Computed values

compound & space group & system & theory & remark & result \\
\hline
Sr$_2$MnCdO$_2$Se$_2$ & #8 & - & WC & - & calculated band gap 1.13 eV \\
Ti$_3$Ag & #123 & - & HSE06 hybrid DFT & - & energy of formation 0.01 eV/atom \\
Ba4CaTe5 & I4/mmm & - & r2SCAN meta-GGA & - & hole mass (harmonic mean over directions) 0.446 m_e \\
Al6GaP3As4 & R3m & - & SCAN & doubtful: it includes the strain energy of another functional's geometry & energy of formation -0.62 eV/atom \\
Ti2NbWN2 & P4mm & - & PET-MAD-S 1.6 (machine-learned potential) & - & energy of formation -0.64 eV/atom \\
Sr$_2$Hf$_3$S$_8$ & #12 & external pressure of 6 GPa & GGA-PBEsol & - & lowest optical phonon at the zone centre (negative if imaginary) 58.80 cm⁻¹; mean electronic relative permittivity 7.433; long-wavelength refractive index (mean over directions) 2.726 \\
Hf$_2$O & #164 & - & vdW-DF2 & - & volume 16.3 Å³/atom \\
RhAg$_4$ & #87 & uniaxially strained by +2.4% along [001] & r2SCAN meta-GGA & - & density of states within about 0.2 eV of the Fermi level 0.417 states/eV per atom; energy relative to the unstrained cell 2.024 meV/atom; uniaxial stress, positive in tension 1.730 GPa \\